Computed values

BaMgBiCl (P4/nmm) / r2SCAN meta-GGA / density of states within about 0.2 eV of the Fermi level 0.221 states/eV per atom
α-quartz GeO2 (P3221), +1.5% biaxial strain in the (11-20) plane / CHGNet 0.3.0 (machine-learned potential) / energy relative to the unstrained cell 1.350 meV/atom / mean in-plane stress, positive in tension 1.030 GPa
TaHf2LaO8 (I-4, no. 82) / HSE06@PBE / computed smallest direct gap 5.880 eV
ordered Al1.5In0.5O3 (R3, no. 146) / SevenNet-l3i5 (machine-learned potential) / volume 9.7 Å³ per atom